- interstitial F in a heterostructure of amorphous HfO<sub>2</sub> between TiN(001) electrodes, 1.7 Å from the electrode's outer plane at interface 1, 8.6×10¹³ per cm²: LAK (remark: one site in one model; includes a wider rearrangement of the stack; only its sign was checked against measurements) change in electron barrier height, ΔΦ<sub>B</sub>,n (positive = higher EWF) 0.25 eV